Computed values

compound & case & theory & remark & result \\
\hline
the reaction ring-C5* → CCCCC* on Mo(321) & ring-C5: a ring of bare carbon atoms & harmonic transition-state theory on RPBE//rev-vdW-DF2 & - & log10 k_fwd (s⁻¹) at 200 °C 9.7; log10 k_fwd (s⁻¹) at 300 °C 10.3; log10 k_fwd (s⁻¹) at 400 °C 10.7; base-10 logarithm of the reverse reaction rate constant in s⁻¹ at 300 °C -6.3 \\
CH3CCHCCH(ads) → CH3CCH(ads) + CHC(ads) on NiSi2(111) with Si termination & - & harmonic transition-state theory on optB88-vdW//rev-vdW-DF2 & the same calculation in rev-vdW-DF2 missed its lab check on barriers & log10 k_fwd (s⁻¹) at 200 °C -5.6; log10 k_fwd (s⁻¹) at 300 °C -2.2; log10 k_fwd (s⁻¹) at 400 °C 0.2; log10 of the reverse rate constant in s⁻¹ at 300 °C, per site at unit coverages 8.3 \\
H-transfer step from adsorbed CH3CH2C(O)CHCCHCHCH to the Ru(0001) surface, CH3CH2C(O)CHCCHCHCH* → CH3CHC(O)CHCCHCHCH* + H* & - & harmonic transition-state theory on RPBE//rev-vdW-DF2 & - & log10 k_fwd (s⁻¹) at 200 °C 9.6; log10 k_fwd (s⁻¹) at 300 °C 10.1; log10 k_fwd (s⁻¹) at 400 °C 10.5; log10 of the reverse rate constant in s⁻¹ at 300 °C, per site at unit coverages 7.2 \\
decomposition of adsorbed Al(CH2CHCH2)(CH3) to adsorbed Al(CH3) and adsorbed CH2CHCH2 on Al/Ni-terminated NiAl(110) & - & harmonic transition-state theory on r²SCAN+rVV10//rev-vdW-DF2 & the same calculation in rev-vdW-DF2 missed its lab check on barriers; no saddle was found on the path & log10 k_fwd (s⁻¹) at 200 °C 12.3; log10 k_fwd (s⁻¹) at 300 °C 12.4; log10 k_fwd (s⁻¹) at 400 °C 12.5; log10 of the reverse rate constant in s⁻¹ at 300 °C, per site at unit coverages 11.6 \\
N-transfer step from adsorbed NCCN to the Rh(111) surface, NCCN* → CCN* + N* & - & harmonic transition-state theory on r²SCAN+rVV10//rev-vdW-DF2 & the same calculation in rev-vdW-DF2 missed its lab check on barriers; the slab's lower magnetic state isn't used & log10 k_fwd (s⁻¹) at 200 °C 5.1; log10 k_fwd (s⁻¹) at 300 °C 6.5; log10 k_fwd (s⁻¹) at 400 °C 7.4; log10 of the reverse rate constant in s⁻¹ at 300 °C, per site at unit coverages -3.2 \\
elementary step AlH(CH3)Cl* + * → AlH(CH3)* + Cl* on Al3Ti(110) with Al termination & - & harmonic transition-state theory on RPBE//rev-vdW-DF2 & - & log10 k_fwd (s⁻¹) at 200 °C 10.7; log10 k_fwd (s⁻¹) at 300 °C 11.1; log10 k_fwd (s⁻¹) at 400 °C 11.4; log10 of the reverse rate constant in s⁻¹ at 300 °C, per site at unit coverages 12.0; log10 of the probability of reaction per surface impingement from the gas at 300 °C 0.0 \\
*CH3C → *CH2C + *H on t-WSi2(112) (tetragonal phase, Si-terminated) & - & harmonic transition-state theory on rev-vdW-DF2 & this method missed its lab check on barriers & log10 k_fwd (s⁻¹) at 200 °C 1.0; log10 k_fwd (s⁻¹) at 300 °C 3.1; log10 k_fwd (s⁻¹) at 400 °C 4.6 \\
the reaction Al(CH3)2(Cp)* → Al(CH3)2* + (Cp)* on Al-terminated Al3Ta(110) & - & harmonic transition-state theory on r²SCAN+rVV10//rev-vdW-DF2 & the same calculation in rev-vdW-DF2 missed its lab check on barriers; the barrier may be far too high, as the path may not begin at the reactant's lowest pose & log10 k_fwd (s⁻¹) at 200 °C 8.8; log10 k_fwd (s⁻¹) at 300 °C 9.7; log10 k_fwd (s⁻¹) at 400 °C 10.3; log10 of the reverse rate constant in s⁻¹ at 300 °C, per site at unit coverages 9.7; log10 of the probability of reaction per surface impingement from the gas at 300 °C 0.0 \\
the reaction SiClF* → SiF* + Cl* on Si/Ti-terminated Ti5Si3(0001) & - & harmonic transition-state theory on optB88-vdW//rev-vdW-DF2 & the same calculation in rev-vdW-DF2 missed its lab check on barriers; the program warned about an electronic state; the barrier may be too low, as DFT didn't follow the whole path & log10 k_fwd (s⁻¹) at 200 °C 8.3; log10 k_fwd (s⁻¹) at 300 °C 9.2; log10 k_fwd (s⁻¹) at 400 °C 9.9; log10 of the reverse rate constant in s⁻¹ at 300 °C, per site at unit coverages 1.7 \\
H-transfer step from adsorbed IrH(PF3) to the Ir(111) surface, IrH(PF3)* → Ir(PF3)* + H* & - & harmonic transition-state theory on optB88-vdW//rev-vdW-DF2 & the same calculation in rev-vdW-DF2 missed its lab check on barriers & log10 k_fwd (s⁻¹) at 200 °C 10.2; log10 k_fwd (s⁻¹) at 300 °C 10.7; log10 k_fwd (s⁻¹) at 400 °C 11.1; log10 of the reverse rate constant in s⁻¹ at 300 °C, per site at unit coverages 11.6 \\
decomposition CH3C(O)CHC(CH2)O* → CH3C(O)CHCCH2* + O* over Si-terminated PtSi(011), indexed with b < a < c & - & harmonic transition-state theory on rev-vdW-DF2 & this method missed its lab check on barriers & log10 k_fwd (s⁻¹) at 200 °C -0.2; log10 k_fwd (s⁻¹) at 300 °C 2.3; log10 k_fwd (s⁻¹) at 400 °C 4.0 \\
SiF3I_ads → SiF2I_ads + F_ads on silicon-terminated TiSi2(111) with the C54 structure & - & harmonic transition-state theory on RPBE//rev-vdW-DF2 & a lower path, on which other bonds change too, may exist; only an estimate, as no saddle converged; the reactant is unbound in this method, so this means little & log10 k_fwd (s⁻¹) at 200 °C 2.2; log10 k_fwd (s⁻¹) at 300 °C 3.9; log10 k_fwd (s⁻¹) at 400 °C 5.1 \\
elementary step SiF3CH3* + * → SiF2CH3* + F* on NbSi2(10-12) with Si termination & - & harmonic transition-state theory on optB88-vdW//rev-vdW-DF2 & the same calculation in rev-vdW-DF2 missed its lab check on barriers & log10 k_fwd (s⁻¹) at 200 °C 3.0; log10 k_fwd (s⁻¹) at 300 °C 4.5; log10 k_fwd (s⁻¹) at 400 °C 5.6; log10 of the reverse rate constant in s⁻¹ at 300 °C, per site at unit coverages 4.8; log10 of the probability of reaction per surface impingement from the gas at 300 °C -7.7 \\
the reaction CNH2* → NH2* + C* on Si-terminated tetragonal MoSi2(112) & - & harmonic transition-state theory on r²SCAN+rVV10//rev-vdW-DF2 & the same calculation in rev-vdW-DF2 missed its lab check on barriers & log10 k_fwd (s⁻¹) at 200 °C 0.4; log10 k_fwd (s⁻¹) at 300 °C 2.5; log10 k_fwd (s⁻¹) at 400 °C 4.0 \\
reaction Ta(N(CH3)2)3N* → Ta(N(CH3)2)2N* + N(CH3)2* on N-terminated ε-TaN(10-11) & - & harmonic transition-state theory on rev-vdW-DF2 & this method missed its lab check on barriers & log10 k_fwd (s⁻¹) at 200 °C 8.6; log10 k_fwd (s⁻¹) at 300 °C 9.1; log10 k_fwd (s⁻¹) at 400 °C 9.5; log10 of the reverse rate constant in s⁻¹ at 300 °C, per site at unit coverages 0.5 \\
H-transfer step from adsorbed CH3CH(CH3)OH to the Cu(111) surface, CH3CH(CH3)OH* → CH3C(CH3)OH* + H* & - & harmonic transition-state theory on optB88-vdW//rev-vdW-DF2 & the same calculation in rev-vdW-DF2 missed its lab check on barriers; the saddle is mainly another motion than the bond's breaking & log10 k_fwd (s⁻¹) at 200 °C -0.2; log10 k_fwd (s⁻¹) at 300 °C 2.1; log10 k_fwd (s⁻¹) at 400 °C 3.7; log10 of the reverse rate constant in s⁻¹ at 300 °C, per site at unit coverages 10.5; log10 of the probability of reaction per surface impingement from the gas at 300 °C -9.0 \\
reaction Ti(N(CH3)2)2(HCl)NCl* → Ti(N(CH3)2)2NCl* + HCl* on N/Ti-terminated TiN(100) & - & harmonic transition-state theory on optB88-vdW//rev-vdW-DF2 & the same calculation in rev-vdW-DF2 missed its lab check on barriers; the barrier may be far too high, as the path may not begin at the reactant's lowest pose; a reactant or product has no intact minimum & log10 k_fwd (s⁻¹) at 200 °C 5.5; log10 k_fwd (s⁻¹) at 300 °C 7.0; log10 k_fwd (s⁻¹) at 400 °C 8.0 \\
*CoH(PF3)4 + *H → *Co(PF3)4 + *H2 on the mixed Co/Si-terminated CoSi(100) surface & - & harmonic transition-state theory on optB88-vdW//rev-vdW-DF2 & the same calculation in rev-vdW-DF2 missed its lab check on barriers & log10 of the site-normalized forward rate constant in s⁻¹ at unit coverages, 200 °C 10.0; log10 of the site-normalized forward rate constant in s⁻¹ at unit coverages, 300 °C 10.6; log10 of the site-normalized forward rate constant in s⁻¹ at unit coverages, 400 °C 11.1; log10 of the reverse rate constant in s⁻¹ at 300 °C, per site at unit coverages 8.5 \\
reaction SiClOCH(CH2N(CH3)2)(CH3)* → SiOCH(CH2N(CH3)2)(CH3)* + Cl* on Ni/Si-terminated NiSi(010) (axes b < a < c) & - & harmonic transition-state theory on r²SCAN+rVV10//rev-vdW-DF2 & the same calculation in rev-vdW-DF2 missed its lab check on barriers; the surface itself rearranges & log10 k_fwd (s⁻¹) at 200 °C 7.9; log10 k_fwd (s⁻¹) at 300 °C 8.7; log10 k_fwd (s⁻¹) at 400 °C 9.3; log10 of the reverse rate constant in s⁻¹ at 300 °C, per site at unit coverages 7.0 \\
the reaction SiClF3* → SiF3* + Cl* on Si-terminated TaSi2(10-12) & - & harmonic transition-state theory on r²SCAN+rVV10//rev-vdW-DF2 & the same calculation in rev-vdW-DF2 missed its lab check on barriers & log10 k_fwd (s⁻¹) at 200 °C 6.2; log10 k_fwd (s⁻¹) at 300 °C 7.2; log10 k_fwd (s⁻¹) at 400 °C 7.9; log10 of the reverse rate constant in s⁻¹ at 300 °C, per site at unit coverages -0.2; log10 of the probability of reaction per surface impingement from the gas at 300 °C -6.1 \\
Al(C2H5)2F* → Al(C2H5)F* + C2H5* reaction on aluminum-terminated γ-TiAl(110) & - & harmonic transition-state theory on rev-vdW-DF2 & this method missed its lab check on barriers & log10 k_fwd (s⁻¹) at 200 °C 12.2; log10 k_fwd (s⁻¹) at 300 °C 12.3; log10 k_fwd (s⁻¹) at 400 °C 12.4; log10 of the reverse rate constant in s⁻¹ at 300 °C, per site at unit coverages 11.4; log10 of the probability of reaction per surface impingement from the gas at 300 °C 0.0 \\